Computed values

crystal; symmetry; system; method; remark; result
Fe2CoMn2Ni; P4mm; -; HSE06; doubtful: it relaxed to a cell whose proportions differ from the given one's by over 8%; volume 13.5 Å3/atom
9R perovskite BaSiO3; -; -4.5% strain applied along the [1-100] axis; AM05; -; "strain energy 20.55 meV per atom; uniaxial tensile stress (negative in compression) -12.63 GPa"
Zr5Hg; P4/mmm, tetragonal; -; r2SCAN; -; density of states N(E) averaged over approximately E_F ± 0.2 eV 1.124 states/eV per atom
B2PAs; P-4m2, tetragonal; -; HSE06; -; calculated band-gap energy 1.81 eV
Sr6S5Se; C2/m; +1.5% biaxial strain in the (001) plane; r2SCAN; -; calculated band-gap energy 2.82 eV
ScGaAl2N4; Pmm2; +3% biaxial strain in the (001) plane; r2SCAN; -; volume 11.8 Å3/atom
Co2FePb; Fm-3m; -; SevenNet-0 (machine-learned potential); without LO-TO splitting; highest-frequency Γ mode without LO–TO splitting 155 cm⁻¹
PtTe5; P-1, triclinic; -; r2SCAN+SOC; -; density of states N(E) averaged over approximately E_F ± 0.4 eV 0.380 states/eV per atom
Pd4Au4Ge; I4/mmm, tetragonal; -; WC; -; density of states N(E) averaged over approximately E_F ± 0.2 eV 0.401 states/eV per atom
CuMo5; Cmmm; -; r2SCAN; -; "theoretical density 9.900 g/cm^3; average nearest-neighbor distance ⟨d_NN⟩ 2.669 angstrom; unit-cell parameter a 4.475 angstrom; unit-cell parameter b 9.126 angstrom; lattice constant c 4.463 angstrom; mean Cu-site bond distance (CN = 8) 2.725 angstrom"
CsKTe; P42/mmc; -; SG4; -; static relative permittivity 7.7
CdPb5Se6; C2/m; -; r2SCAN; doubtful; "average ε_∞ 15.36; static refractive index n(0) averaged over directions 3.919"